{"formula": "Au", "sg": "Fm-3m", "case": "(111) surface, 14.2 Å film", "xc": "PBEsol", "work function [eV]": 5.32, "experiment": "work function 5.3 eV (single crystal, (111) face)"}
{"formula": "palladium telluride (PdTe2)", "sg": "Pa-3, no. 205", "case": "(111)-oriented surface, 3.8 Å thick film", "xc": "r2SCAN", "remark": "doubtful", "work function [eV]": 4.91}
{"formula": "SbInSeTe2", "sg": "R3m, no. 160", "case": "freestanding sheet, 3-layer slab", "xc": "PBE+D3(BJ)", "remark": "doubtful", "work function [eV]": 4.22}
{"formula": "MnP-type NiSi (100) surface", "sg": "Pnma, no. 62", "case": "10.2 Å thick film", "xc": "LDA", "work function [eV]": 4.92, "experiment": "NiSi (Pnma): work function 4.82 eV"}